Simulation summary

Bi2NOF11 (P1) by r2SCAN+rVV10 → calculated density 5.29 g/cm³, energy above the lowest-energy combination of other phases 2 meV atom⁻¹, atomisation energy per atom 3.24 eV per atom